Simulation summary

Ta2MoIr (Fm-3m) / r2SCAN / density of states at the Fermi energy: 0.69 per eV per atom
Co<sub>2</sub>YSiP (I4mm, no. 107) / r2SCAN / density of states at the Fermi energy: 0.41 per eV per atom
Ca<sub>5</sub>Ge<sub>2</sub>P (Pbam, no. 55) / r2SCAN / density of states at the Fermi energy: 0.14 per eV per atom
Ti5In4Al (P4/mmm) / r2SCAN / density of states at the Fermi energy: 0.59 per eV per atom
Sc<sub>3</sub>SiC (Pm-3m, no. 221) / r2SCAN / density of states at the Fermi energy: 0.47 per eV per atom
Ni<sub>2</sub>TiY (P4/mmm, no. 123) / r2SCAN / density of states at the Fermi energy: 0.65 per eV per atom
TiCr<sub>2</sub>CsO<sub>8</sub> (C2/m, no. 12) / r2SCAN+U / density of states at the Fermi energy: 0.15 per eV per atom
BiMgBaSb (I4/mmm, no. 139) / r2SCAN+rVV10 / density of states at the Fermi energy: 0.18 per eV per atom
SrMgAl (Imma) / r2SCAN / density of states at the Fermi energy: 0.59 per eV per atom
BaCaCuSi3 (Fmmm) / r2SCAN / density of states at the Fermi energy: 0.16 per eV per atom
Al<sub>2</sub>Ni<sub>9</sub>Zr (P4/mmm, no. 123) / r2SCAN / density of states at the Fermi energy: 0.59 per eV per atom
ZnZrHf<sub>2</sub> (P2/m, no. 10) / r2SCAN / density of states at the Fermi energy: 0.57 per eV per atom
GaZnNi<sub>2</sub> (Fm-3m, no. 225) / r2SCAN / density of states at the Fermi energy: 0.50 per eV per atom
CrBa<sub>2</sub>Te<sub>3</sub> (Pnma, no. 62) / r2SCAN+rVV10 / density of states at the Fermi energy: 0.45 per eV per atom
Ba4In3Si (Pmm2) / r2SCAN / density of states at the Fermi energy: 0.24 per eV per atom
Pt<sub>7</sub>ScCa<sub>2</sub>As<sub>3</sub> (I-4m2, no. 119) / r2SCAN / density of states at the Fermi energy: 0.30 per eV per atom